{"formula": "CoMoNbTi", "sg": "Imm2", "xc": "r2SCAN+rVV10", "N(E) within ~0.2 eV of EF [states/eV per atom]": 1.051, "⟨vF⟩ [10⁵ m/s]": 3.089}
{"formula": "MgCu4Zr", "sg": "F-43m", "xc": "HSE06 hybrid DFT", "wavenumber of the lowest-lying optical phonon at the Brillouin zone centre (negative if imaginary) [cm-1]": 106.9}
{"formula": "PbPd5Sb", "sg": "P4/mmm", "xc": "revTPSS", "N(E) within ~0.2 eV of EF [states/eV per atom]": 0.419}
{"formula": "C10H8N2S2", "sg": "P21/c", "case": "at 3 gigapascals", "xc": "DSH", "theoretical direct gap Eg,dir [eV]": 4.630}
{"formula": "Al3Ru4Nb", "sg": "I4/mmm", "xc": "r2SCAN meta-GGA", "ΔHf [eV atom⁻¹]": -0.7}
{"formula": "BiGaSe2Te", "sg": "P3m1", "case": "(0001) biaxial strain, ε = -0.8%", "xc": "DFT-LDA", "average volume per atom [Å³/atom]": 25}
{"formula": "WZr8", "sg": "I4/mmm", "xc": "HSE12", "N(E) within ~0.2 eV of EF [states/eV per atom]": 1.176}
{"formula": "Hg3SnSe4", "sg": "I-42m", "xc": "HSE06 hybrid DFT", "average volume per atom [Å³/atom]": 32}